First-principles data

With DFT-LDA, we obtain for MgPdCuGa (#216) a lowest optical phonon at the zone centre (negative if imaginary) of 115.0 cm⁻¹. With DFT (r2SCAN), we obtain for BaHfN2 (P4/nmm) a lowest optical phonon at the zone centre (negative if imaginary) of 70.89 cm⁻¹, a mean electronic relative permittivity of 6.489 and a long-wavelength refractive index (mean over directions) of 2.547. With DFT (r2SCAN), we obtain for CaYLiS₃ (#12) a lowest optical phonon at the zone centre (negative if imaginary) of 89.55 cm⁻¹. With hybrid DFT (HSE06), we obtain for Lu₂AsBi (#166) a lowest optical phonon at the zone centre (negative if imaginary) of 83.73 cm⁻¹.